1. Mg2O4Si (space group P-3m1), platinum on the magnesium site (site 2 of 2), 25% Pt doping: DFT (PBEsol) calculated gap between filled and empty levels 0.538 eV
2. PPdTi, thin film exposing the (001) face, roughly 11 angstroms thick, using the ordered phase's crystallographic axes, outermost titanium atoms replaced by zirconium: WC calculated band gap 0.00 eV